DFT results

## inverse spinel NiFe2O4 [Imma]
PBEsol+U, on the crystal relaxed again in that, with a U of 3.5 eV on Fe and 6.2 eV on Ni results
highest zone-center phonon frequency with LO-TO splitting: 677 cm⁻¹